formula  symmetry  method  bulk modulus [GPa]
MoSi2-type FeAl2  I4/mmm  r2SCAN meta-GGA  165
Pt₃WMg₂  P4/mmm  MACE-MPA-0 (machine-learned potential)  167